DFT-LDA gives a bilayer of WSiGeN4 (N-Ge-N-W-N-Si-N from the bottom) on WSi2N4 in AbBcBbA AcCbCcA stacking (sites lettered from the bottom, anions in capitals, strained to a common lattice) (remark: not checked against measurements) an energy relative to AbBcBbA BaAcAaB stacking of 63.74 meV per unit cell, an interlayer spacing between the facing atomic planes of 3.554 Å and an electrostatic potential step (vacuum above minus below) of 527.6 mV.
HSE06-D3(BJ) on r2SCAN+rVV10 geometries predicts that a bilayer of WSiGeN4 (N-Si-N-W-N-Ge-N from the bottom) on WSiGeN4 (N-Ge-N-W-N-Si-N from the bottom) midway between AbBcBbA BaAcAaB and AbBcBbA CbBaBbC stacking (sites lettered from the bottom, anions in capitals) (remark: not checked against measurements; sensitive to the layer spacing, which this method didn't relax) has an energy relative to AbBcBbA BaAcAaB stacking of 62.94 meV per unit cell.